Simulation summary

When Al substituting for Ge (site 1 of 3) in La2Ni3RhGe4 [C222] (1 in 12) is calculated with hybrid DFT (HSE06), the density of states within about 0.4 eV of the Fermi level is 0.457 states/eV per atom.
We ran OFR2 on the point defect In_Sn in Ti5Ga2Sn [No. 69] (1 of 4 replaced) and found that its density of states within about 0.4 eV of the Fermi level is 1.242 states/eV per atom.
We ran DFT (r2SCAN) on the point defect Zn_Co (site 2 of 3) in NbMoCo4 [No. 187] (1 of 24 replaced) (remark: doubtful: the cells may be in different spin or electronic states, so their differences needn't come from the stated change) and found that its density of states within about 0.4 eV of the Fermi level is 1.038 states/eV per atom.
When the point defect Au_Pd (site 2 of 2) in Pd2NiAg3Sn2 [No. 6] (1 of 8 replaced) is calculated with vdW-DF-cx, the density of states within about 0.4 eV of the Fermi level is 0.487 states/eV per atom.
When Zn substituting for Ag (site 2 of 2) in Mg4Ag3Ga [P4/mmm] (1 in 12) is calculated with optB88-vdW (remark: doubtful), the density of states within about 0.4 eV of the Fermi level is 0.321 states/eV per atom.
We ran DFT (LDA) on Mn28Co [No. 217] (remark: doubtful) and found that its density of states within about 0.4 eV of the Fermi level is 1.480 states/eV per atom, its spin polarisation near the Fermi level is 9.11 % and its largest spin moment on one atom is 2.939 μB.
When HfTiPd4 [Cmmm] is calculated with DFT (PBEsol) (remark: doubtful: it relaxed to a cell whose proportions differ from the given one's by over 8%), the density of states within about 0.4 eV of the Fermi level is 0.625 states/eV per atom and the energy of mixing from TiPd2 and HfPd2 in the I4/mmm structure is 13.14 meV/atom.
We ran DFT (r2SCAN) on Mn6GeSi [No. 123] and found that its density of states within about 0.4 eV of the Fermi level is 0.779 states/eV per atom, its spin polarisation near the Fermi level is -22.14 % and its largest spin moment on one atom is 3.204 μB.
When the point defect Au_Pt in Pt2In3 [No. 164] (1 of 18 replaced) is calculated with r2SCAN+SOC, the density of states within about 0.4 eV of the Fermi level is 0.217 states/eV per atom.
We ran DFT (r2SCAN) on a neutral C vacancy in Si3CSn2 [Cm] (36-atom cell) and found that its density of states within about 0.4 eV of the Fermi level is 0.139 states/eV per atom.
We ran DFT (PBEsol) on Ba4PoI4 [No. 12] and found that its density of states within about 0.4 eV of the Fermi level is 0.455 states/eV per atom.
We ran DFT (PBEsol) on the neutral point defect V_Ni (site 2 of 4) in Ir3PtNi4Si8 [No. 6] (32-atom supercell) and found that its density of states within about 0.4 eV of the Fermi level is 0.273 states/eV per atom.